With DFT (r2SCAN), we obtain for the (112) surface of Tl4MoO5 (I-4) a surface energy of 0.17 J/m². Calculations on the (101) surface of Pd2Pt3Al2 (Ibam) with DFT (r2SCAN) yield a surface energy of 1.72 J/m². With DFT (r2SCAN), we obtain for the (151) facet of AcGeIn (Cmcm, no. 63) a surface energy of 0.56 J/m². Calculations on the (100) facet of natroxalate (C₂Na₂O₄) with r²SCAN+rVV10 yield a surface energy of 0.45 J/m². Calculations on the (011̄2) facet of HfO₁₂P₃V (R3̄, no. 148) with DFT (r2SCAN) yield a surface energy of 0.74 J/m². With r²SCAN+rVV10, we obtain for the (110) facet of Ba₂BiGaO₆ (Fm3̄m, no. 225) a surface energy of 1.28 J/m². With DFT (r2SCAN), we obtain for the (110) surface of CuTi5TaO13 (Cm) a surface energy of 0.74 J/m². Calculations on the (130) facet of BiO₄Sr₂ (Pbam, no. 55) with r²SCAN+rVV10 yield a surface energy of 0.78 J/m².